monoclinic VPdIr₄ [C2/m] by r2SCAN -> mean distance from Ir to its 12 nearest neighbours 2.709 Å
monoclinic Ir₂NiPtCu₆ [Pm] by PBEsol -> mean distance from Ir to its 12 nearest neighbours 2.621 Å
monoclinic IrCo₄ [C2/m] by PBEsol -> mean distance from Ir to its 12 nearest neighbours 2.537 Å
monoclinic TiIr₂ [C2/m] by r2SCAN -> mean distance from Ir to its 12 nearest neighbours 2.737 Å